Simulation summary

Crystal & Case & Theory & Remark & Energy change of reaction from isolated reactants to adsorbed products [eV] & Energy of the separated products relative to the separated reactants [eV] \\
\hline
OH-terminated amorphous HfO2 (6.7 OH nm⁻²) & reaction O-H* + HfCl4 → O-HfCl3* + HCl at a full inhibitor layer of isopropanol (bound by iPrOH + OH* → C3H7O* + H2O; 5.0 per nm²), 1.19 nm² supercell & rev-vdW-DF2//r2SCAN+rVV10 & not checked against measurements; includes a rearrangement of the surface; one patch of a glass that a learned potential made; other bonds change too & -0.68 & -0.36 \\